DFT results

Q: What does r2SCAN give for Re7CN2 [Amm2]?
A: The calculated band gap Eg is 0.00 eV.

Q: What does r2SCAN+U give for the (11-20) surface of MoO3 [R3] (on: anion)?
A: The H adsorption energy at an anion site is -1.25 eV.

Task: estimate the HSE06 result for Tl3InZr2O10 [Pmc2_1].
Answer: calculated band gap Eg 1.70 eV

Q: What does r2SCAN give for HoRh2P2 [I4/mmm]?
A: The volume per atom is 15.7 Å³/atom.

Task: estimate the r2SCAN result for Ca5Pd24Ag3 [Cmm2].
Answer: K0 126 GPa

Task: estimate the optB86b-vdW result for AgCuReCl6 [P2_1].
Answer: volume per atom 22.5 Å³/atom

Task: estimate the r2SCAN result for MnSi2 (211) [I4/mmm].
Answer: WF 4.62 eV

Task: estimate the r2SCAN result for the (11-2) surface of CaLa2Y2W2O12 [C2/m].
Answer: valence band maximum below the vacuum level 4.61 eV